low-density non-crystalline InGaZnO4 (mass density 5.24 g/cm³), Ga atom (bonded to 4 O; 2.06 Å from the defect) at an O vacancy holding one H (charge +1; as H on metal; the missing O was bonded to 2 Ga and 1 Zn; nearest metals Ga at 1.8 Å, Ga at 2.1 Å, Zn at 2.7 Å, In at 3.6 Å and In at 3.9 Å) | LAK on r2SCAN geometries (remark: such values missed their lab check; a learned potential made the glass) | gallium-71 quadrupolar coupling C_Q: 48.8 MHz